Calculated properties

## PtRhTiZn in I-4m2, (100) slab, 4.0 Å film
HSE06 results
remark: doubtful: it includes the strain energy of another functional's geometry
E_surf: 2.14 J/m2

## Zr2NiCu in P21/m, (010) surface, 6.2 Å film
HSE06 results
remark: doubtful: it includes the strain energy of another functional's geometry
E_surf: 1.92 J/m2

## K2IrBr6 in C2/m, (001) surface, 17.8 Å film
LDA results
remark: doubtful: it includes the strain energy of another functional's geometry
E_surf: 0.19 J/m2

## LaMgY in I4mm, (100) slab, 5.6 Å film
HSEsol results
remark: doubtful: it includes the strain energy of another functional's geometry
E_surf: 0.92 J/m2

## LaRuSn3 in I4mm, (100) surface, 9.5 Å film
LDA results
remark: doubtful: it includes the strain energy of another functional's geometry
E_surf: 1.11 J/m2

## Cl3RbSn in P2_1/m, (100) slab, 22.0 Å film
r2SCAN results
E_surf: 0.13 J/m2

## BaBiHMg in P3m1, (11-20) slab, 9.6 Å film
r2SCAN results
E_surf: 0.59 J/m2

## NbSi4Ti in C2/m, (100) slab, 20.4 Å film
r²SCAN+SOC results
remark: doubtful: it includes the strain energy of another functional's geometry
E_surf: 1.64 J/m2

## AlC2MgV4 in P-6m2, (11-20) slab, 5.8 Å film
r²SCAN+D3(BJ) results
E_surf: 3.12 J/m2

## NiAl6 in R-3, (10-11) surface, 13.8 Å film
r²SCAN+rVV10 results
E_surf: 1.26 J/m2

## Ni2P2Sr in I4/mmm, (100) slab, 7.8 Å film
MACE-MPA-0 (machine-learned potential) results
E_surf: 0.97 J/m2

## Cr8Ru in I4/mmm, (110) slab, 12.1 Å film
HSE06 results
remark: doubtful: it includes the strain energy of another functional's geometry
E_surf: 4.03 J/m2